DFT results

Al at the Mo(110)/TiN(111) coincidence interface with Ti-terminated TiN, one solute per 0.98 nm² of interface, lattice-matched at 14:13 surface cells with a 0.8° twist, mismatch strain of 0.2% and -2.7% taken up by TiN / r²SCAN (remark: not checked against measurements; an idealized interface, with no sites tried inside the TiN) / free-surface segregation energy from a substitutional site in bulk Mo (negative if bound) (solute on the TiN fracture surface) 0.65 eV
added Ti atom in a-Ta₄N, geometry-optimized from the largest cavities, site average / r²SCAN (remark: this method missed its lab check; a learned potential made the glass; single hops understate the barrier to diffusion) / barrier of the easiest single hop 2.24 eV / solution energy at the easiest hop's saddle (against bulk Ti) 1.97 eV
gaseous CrO(OH), name: hydroxooxochromium / ωB97M-V//ωB97X-D3(BJ) (remark: spin-contaminated) / change in the cation's energy on relaxing from the neutral's geometry -0.21 eV
polar o-HfO₂ co-doped on the cation sublattice with Lu (3.12%) and Nb (3.12%), σ = 0, one Hf₃₀LuNbO₆₄ SQS supercell, coherent polarization reversal with polar/spacer layer exchange / r2SCAN+rVV10 (remark: another path to the same state is lower) / volume per cation site (at the transition state) 35.26 Å³ / computed band gap (at the transition state) 3.96 eV
amorphous TiO2, reaction Ti-O + H2 → Ti-H + H-O of one molecule with one Ti-O bond, at one 2.22 Å bond picked as typical, with the attacked Ti bonded to 6 O, and the leaving O to 4 Ti at angles of 101°, 109° and 141° to the bond / transition-state theory on r2SCAN+rVV10 (remark: not checked against measurements; a learned potential made the glass; other bonds change too; reducing the cations instead may be far more favourable; no tunnelling or back reaction) / log10 of the prefactor in s⁻¹ (including the zero-point term, 25 °C) 13.1 / log10 of the prefactor in s⁻¹ (including the zero-point term, 400 °C) 12.7 / log10 of the prefactor in s⁻¹ (including the zero-point term, 900 °C) 12.5
InGaZnO₄ (amorphous, low density, 5.53 g/cm³), metal atom (of those within 4 Å) whose 1s level changes most at interstitial H (charge +1) / LAK on r2SCAN geometries (remark: such values missed their lab check, which had only other elements; a learned potential made the glass; some sites include a lasting rearrangement of the glass) / size of the quadrupole coupling C_Q of ¹¹⁵In (mean over 11 sites where that is In) 250 MHz / size of the quadrupole coupling C_Q of ¹¹⁵In (lowest of 11 sites where that is In) 159 MHz / size of the quadrupole coupling C_Q of ¹¹⁵In (highest of 11 sites where that is In) 326 MHz / scatter (1σ) of the size of the quadrupole coupling C_Q of ¹¹⁵In (over 11 sites where that is In) 47 MHz / size of the quadrupole coupling C_Q of ¹¹⁵In (mean over the 7 sites where it's bonded to 5 O) 269 MHz / size of the quadrupole coupling C_Q of ¹¹⁵In (mean over the 4 sites where it's bonded to 6 O) 218 MHz
β-trisilicon tetranitride, P-C pair (P(Si)–C(Si)), charge 0, spin 1/2, about C1 symmetry, nucleus: P with 4 N at 1.54 to 1.69 Å, part of the defect, 3.36 Å from the atom with the most spin / r2SCAN on HSE06 geometries / net spin on the atom (in its Voronoi cell) 0.005 electrons
gaseous MnH(CO)5 / PBE0-D3(BJ) / dipole moment 0.11 D / HOMO energy -7.88 eV / computed HOMO-LUMO gap 6.81 eV / zero-point energy 134.8 kJ/mol / standard entropy at 298 K 431 J/(mol K) / harmonic wavenumber of the strongest infrared band 2123 cm-1
S substituting for Si at the coincidence interface of Si-terminated CoSi2(111) with bcc Ta(110), solute coverage 1 atom per 1.22 nm², 5:8 coincidence cell, 24.7° rotation, Ta strained 0.5% and -1.5% / RPBE (remark: not checked against measurements; an idealized interface, with no sites tried inside the Ta) / segregation energy from a substitutional site in bulk CoSi2 (negative if bound) (most stable site) -0.84 eV
amorphous Al₂O₃ capped with amorphous HfO₂, O atom (bonded to 1 Al at 1.70 Å and 1 Hf at 1.90 Å with an angle of 147°; 1.5 Å from the defect's centre; 0.4 Å into the amorphous Al2O3 from the interface) at an O vacancy (charge +2; 0.5 Å into the amorphous Al2O3 from the interface) in a stack / r2SCAN ΔSCF on HSE06 geometries (remark: atoms' shifts narrowly missed their lab check; one small model of the interface; includes a wider rearrangement of the stack) / core-level O 1s binding-energy shift (relative to the same atom without the defect) -0.06 eV
gas-phase oxidative addition of SiH₂Cl₂ to CuI to form CuH(SiHCl₂)I / PBE0-D3(BJ)//ωB97X-D3(BJ) (remark: the same calculation in ωB97M-V missed its lab check on transition metals' reaction enthalpies; a species has a lower, rearranged form; a species is a high-lying triplet, not what would really form) / reaction enthalpy at 298 K 168.8 kJ/mol
bulk CoCl2 (R-3m), etch reaction CoCl2(s) + H2(g) → CoHCl(g) + HCl(g) / RPBE//r2SCAN+rVV10 (remark: only r2SCAN+rVV10 has a lab check's verdict; a structure isn't fully relaxed) / overall reaction energy per atom removed 2.36 eV
fluorinated β-Ga2O3(010), with 11.6 F per nm², reaction Ga* + 3 F* + 2 HCl(g) → Ga vacancy + GaFCl2(g) + 2 HF(g) at a top Ga atom (originally bonded to 3 F and 2 O), 1.37 nm² cell / ωB97M-V//r2SCAN+rVV10 (remark: r2SCAN+rVV10 missed its lab check on which materials etch; the surface is metastable, as it has a lower form) / overall reaction energy per atom removed 4.08 eV
HfO₂ on Si(001) with a nitrided SiO₂ interfacial layer, O atom (bonded to 2 Si at 1.62 to 1.72 Å with an angle of 151°; 1.7 Å from the defect's centre; 0.2 Å into the amorphous SiO2 from the Si/SiO2 interface at the channel's upper face) at a Si dangling bond (backed by two Si and one O) (charge -1; at the Si/SiO2 interface at the channel's upper face) in a stack / r2SCAN ΔSCF on HSE06 geometries (remark: atoms' shifts narrowly missed their lab check; one small model of the interface) / core-level O 1s binding-energy shift (relative to the same atom without the defect) -1.03 eV
monoclinic HfO2 (P21/c), Zr on Hf's site, neutral / GGA-PBEsol / on-site force constant of Zr (softest direction) 22.1 eV/Å² / on-site force constant of Zr (intermediate direction) 24.0 eV/Å² / on-site force constant of Zr (stiffest direction) 24.2 eV/Å²
reaction Ir(MeCp)(chd)* → Ir(cyclo[C(CH2)CHCHCHCH])(chd)* + H* on Ir(111), chd: 1,3-cyclohexadiene / harmonic transition-state theory on RPBE//rev-vdW-DF2 (remark: the reactant is unbound in this method, so this means little) / log10 of the forward rate constant in s⁻¹ (200 °C) 8.0 / log10 of the forward rate constant in s⁻¹ (300 °C) 9.0 / log10 of the forward rate constant in s⁻¹ (400 °C) 9.7
CH₃C(CH₂)CH₃* on Ru(0001) / rev-vdW-DF2 / shortest bond from adsorbate C to surface Ru 2.17 Å / shortest bond from adsorbate H to surface Ru 2.00 Å / C-H bond length within the adsorbate 1.15 Å / longest C-C bond length within the adsorbate 1.51 Å
tantalum disilicide (P6₂22), Ta-site Au (Au(Ta)), chemical-potential range limited by precipitation of the pure elements or by vacancies forming spontaneously, without other compounds as competing phases / optB86b-vdW on r2SCAN geometries (remark: not checked against measurements) / solution energy (Ta-rich, Au from bulk Au) 3.59 eV / solution energy (Si-rich, Au from bulk Au) 2.23 eV
4H-SiC (P63mc) doped with 3.8×10²⁰ cm⁻³ Ga (0.781% of the Si sublattice), periodic array of neutral dopants, site beside 4 C (hexagonal), at the undoped r2SCAN lattice, site symmetry 3m / r²SCAN (remark: the same calculation in HSE06 missed its lab check; another form is close in energy, and other methods may prefer it) / change from spin-orbit coupling in the optical effective mass (undoped host with as many holes in rigid bands) 1 %
O interstitial near the amorphous HfO₂/amorphous InGaZn₄O₇ interface, 7.1 Å into the amorphous InGaZn4O7 from interface 1, bonded to 1 In + 1 O + 1 Zn at charge 0, bonded to 1 Ga + 1 In + 1 Zn at charge -2, Fermi level at the VBM of amorphous InGaZn4O7, against O2 molecules / HSE06 (remark: one site in one model; the defect moves or rebonds away from this site; not checked against measurements) / formation energy (charge -1) 2.96 eV
low-cristobalite SiO₂ (101) facet terminated by single silanols at 4.9/nm², C atom (in C3H8AlO2; bonded to H, O and 2 C) of the adsorbed product of the step O-AlMe(OiPr)* + H2O → O-Al(OH)(OiPr)* + CH4 (earlier: AlMe2(OiPr) monomer binds at O-H and loses Me as CH4), surface coverage 0.61 nm⁻² / HSE06 ΔSCF on r2SCAN+rVV10 geometries (remark: not checked against measurements; the product may have lower forms) / core-level C 1s binding-energy shift (relative to C bonded to H, O and 2 C in gaseous AlMe2(OiPr)) -0.17 eV
aqueous ligand substitution [HfCl(OH)₃(H₂O)₂] + H⁺ + Cl⁻ → [HfCl₂(OH)₂(H₂O)₂] + H₂O / PBE0-D3(BJ)/SMD//B3LYP-D4 with no outer waters and a literature proton hydration energy (remark: not checked against measurements, and ωB97M-V/SMD's mean absolute error on binding constants is 8.1 log units) / log10 of the equilibrium constant at 25 °C 9.5
SiH2I2 adsorbed on Co/Si-terminated CoSi(100) / detailed balance with unit sticking on RPBE//rev-vdW-DF2 (remark: the same calculation in rev-vdW-DF2 missed its lab check on binding energies; an adsorbate has partly split; some starts fell apart, so it may be short-lived) / log10 of the desorption rate constant in s⁻¹ (200 °C) 4.5 / log10 of the desorption rate constant in s⁻¹ (300 °C) 6.6 / log10 of the desorption rate constant in s⁻¹ (400 °C) 8.1
amorphous Ga-Zn oxide (Ga:Zn = 1:1), O atom (bonded to 2 Ga and 1 Zn; 2.86 Å from the defect) at an O vacancy holding one H (charge -1; as H on metal; the missing O was bonded to 2 Ga and 2 Zn; nearest metals Ga at 1.5 Å, Ga at 1.6 Å, Zn at 1.9 Å, Zn at 2.4 Å and Zn at 2.9 Å) / HSE06 on r2SCAN geometries (remark: such values missed their lab check; a learned potential made the glass; metals trap two of the electrons, and in HSE06 such forms are almost never as stable as charge +1) / quadrupole coupling C_Q of ¹⁷O 4.75 MHz